DFT results

[GGA-PBEsol] LaPdIn4 in Cmcm: formation energy = -0.57 eV/atom
[GGA-PBEsol] Ra2ScSbO6 in Fm-3m: formation energy = -2.68 eV/atom
[PET-OMat-S (machine-learned potential)] BaPd4B in Pnma: formation energy = -0.48 eV/atom
[PET-OMat-S (machine-learned potential)] Zr4RuPt3Ge4 in Pm: formation energy = -0.93 eV/atom
[GGA-PBEsol] Li2Mg2BiAs in P-4m2: formation energy = -0.56 eV/atom
[GGA-PBEsol] Ti5Cr in Cmmm: formation energy = 0.02 eV/atom
[r2SCAN+SOC] Sc3Pt2Sn3 in P-62m (remark: doubtful: it includes the strain energy of another functional's geometry): formation energy = -0.96 eV/atom
[HSE] Cu2InAlTe4 in I-42m: formation energy = -0.47 eV/atom
[PET-MAD-S 1.6 (machine-learned potential)] Ti4AgAl5 in P4/mmm: formation energy = -0.38 eV/atom
[vdW-DF-cx] TaMo2S6 in Cm (remark: doubtful: it includes the strain energy of another functional's geometry): formation energy = -1.20 eV/atom
[HSE] MoIr5 in C2/m (remark: doubtful: it includes the strain energy of another functional's geometry): formation energy = -0.22 eV/atom
[GGA-PBEsol] MgBeCd4Zn2Te8 in Cm: formation energy = -0.40 eV/atom